reaction Ru(dmbd)(CO)3* → Ru(CO)3* + dmbd* on Ru(0001) precovered with 7.5 O per nm², 1.59 nm² cell, dmbd: 2,3-dimethylbutadiene by RPBE//rev-vdW-DF2 (remark: an adsorbed state may be short-lived; a lower path may have been missed; only an estimate, as no saddle converged; the reactant is unbound in this method, so this means little) -> activation barrier relative to the adsorbed reactant 0.57 eV
reaction cyclo[CH2CH2CH2CHCHCH]* → chd* + H* on Si-terminated Mo3Si(110), chd: 1,3-cyclohexadiene by RPBE//rev-vdW-DF2 -> activation barrier relative to the adsorbed reactant 1.30 eV
reaction Mo(CH3C(CH2)(CH3)N)((CH3)3CN)Cl2* → Mo((CH3)3CN)Cl2* + CH3C(CH2)(CH3)N* on Mo(110) by optB88-vdW//rev-vdW-DF2 (remark: the same calculation in rev-vdW-DF2 missed its lab check; the barrier may be far too high, as the path may not begin at the reactant's lowest pose; further bonds break past the saddle) -> activation barrier relative to the adsorbed reactant 0.61 eV
bond scission of adsorbed Al(CH3)F2 that gives Al(CH3)F* and F* on tungsten (110) by rev-vdW-DF2 (remark: this method missed its lab check) -> activation barrier relative to the adsorbed reactant 0.63 eV, apparent activation energy relative to the gas-phase reactant -1.22 eV
Al(Me-amd)I2* → Al(Me-amd)I* + I* on the Al/Sc-terminated Al3Sc(111) surface, Me-amd: N,N'-dimethylacetamidinate by optB88-vdW//rev-vdW-DF2 (remark: the same calculation in rev-vdW-DF2 missed its lab check; an adsorbate has partly split) -> activation barrier relative to the adsorbed reactant 0.07 eV
the reaction CH2C* → CH2* + C* on Mo/Si-terminated tetragonal MoSi2(110) by optB88-vdW//rev-vdW-DF2 (remark: the same calculation in rev-vdW-DF2 missed its lab check) -> activation barrier relative to the adsorbed reactant 1.88 eV
cleavage of hydrogen from surface-bound CH2CC, with CHCC and H both staying adsorbed, on θ-CuAl2(001) terminated by aluminum by optB88-vdW//rev-vdW-DF2 (remark: the same calculation in rev-vdW-DF2 missed its lab check; the surface itself rearranges) -> activation barrier relative to the adsorbed reactant 1.63 eV
reaction Ta((CH3)3CN)(N(CH3)2)* → Ta((CH3)3CN)* + N(CH3)2* on Al-terminated Al3Ta(110) by RPBE//rev-vdW-DF2 (remark: an earlier saddle may be higher) -> activation barrier relative to the adsorbed reactant 1.13 eV
Nb(CH3)* dissociation to Nb* + CH3* over Si-terminated NbSi2(10-12) by RPBE//rev-vdW-DF2 (remark: the saddle has no imaginary mode on a rigid slab; an earlier saddle may be higher; the saddle is mainly another motion than the bond's breaking) -> activation barrier relative to the adsorbed reactant 0.65 eV
surface dissociation step CHNC(CH3)NC* + * → CNC(CH3)NC* + H* on Co/Si-terminated CoSi(100) by rev-vdW-DF2 (remark: this method missed its lab check) -> activation barrier relative to the adsorbed reactant 0.77 eV
N2(ads) → 2 N(ads) on Rh(111) with 9.9 preadsorbed O atoms per nm², 1.01 nm² of surface per periodic cell by r²SCAN+rVV10//rev-vdW-DF2 (remark: the same calculation in rev-vdW-DF2 missed its lab check on clean surfaces' barriers; the barrier may be too high, as the path starts above the reactants' lowest state; the layer rearranges into a higher form than its reference, and a lower one may exist; the search may have missed a lower arrangement of the layer; the slab's lower magnetic state isn't used) -> activation barrier relative to the adsorbed reactant 3.70 eV, apparent activation energy relative to the gas-phase reactant 3.53 eV
reaction Ir(EtCp)(cod)* → Ir(cyclo[C(CHCH3)CHCHCHCH])(cod)* + H* on Ir(111) precovered with 7.4 O per nm², 1.61 nm² cell, cod: 1,5-cyclooctadiene by RPBE//rev-vdW-DF2 (remark: includes a transfer of charge that depends on the cell, and is probably overstated; the reactant is unbound in this method, so this means little) -> activation barrier relative to the adsorbed reactant 1.38 eV
bond scission of adsorbed CH3CCH2 that gives CH2CCH2* and H* on copper (111) by optB88-vdW//rev-vdW-DF2 (remark: the same calculation in rev-vdW-DF2 missed its lab check) -> activation barrier relative to the adsorbed reactant 1.08 eV
surface dissociation step CH3CNCH2* + * → CH3CNCH* + H* on Al/Ir-terminated IrAl(110) by r²SCAN+rVV10//rev-vdW-DF2 (remark: the same calculation in rev-vdW-DF2 missed its lab check) -> activation barrier relative to the adsorbed reactant 0.37 eV
splitting of adsorbed SiBrCl2 into adsorbed SiBrCl and one chlorine adatom on the silicon-terminated (210) face of TiSi (axis lengths b < c < a) by optB88-vdW//rev-vdW-DF2 (remark: the same calculation in rev-vdW-DF2 missed its lab check) -> activation barrier relative to the adsorbed reactant 0.12 eV
the reaction CH3CHCH* → CH3CCH* + H* on Co/Si-terminated CoSi2(110) by optB88-vdW//rev-vdW-DF2 (remark: the same calculation in rev-vdW-DF2 missed its lab check) -> activation barrier relative to the adsorbed reactant 0.85 eV
breakdown of RhH(PF3)4 already adsorbed on Al/Rh-terminated RhAl(110) into RhH(PF3)3* and PF3* by optB88-vdW//rev-vdW-DF2 (remark: the same calculation in rev-vdW-DF2 missed its lab check) -> activation barrier relative to the adsorbed reactant 0.60 eV, apparent activation energy relative to the gas-phase reactant -0.18 eV
Ru adatom formation via Ru(CH3C(O)CC(CH3)O)* → Ru* + CH3C(O)CC(CH3)O* on the Al-terminated (100) face of RuAl by rev-vdW-DF2 (remark: this method missed its lab check) -> activation barrier relative to the adsorbed reactant 0.76 eV
H scission step SiHOC(CH3)(CHC(CH3)(O))* → SiOC(CH3)(CHC(CH3)(O))* + H* on the Si termination of NiSi2(111) by optB88-vdW//rev-vdW-DF2 (remark: the same calculation in rev-vdW-DF2 missed its lab check) -> activation barrier relative to the adsorbed reactant 0.67 eV
SiFI2(ads) → SiI2(ads) + F(ads) on Si-terminated TaSi2(10-12) by RPBE//rev-vdW-DF2 -> activation barrier relative to the adsorbed reactant 0.57 eV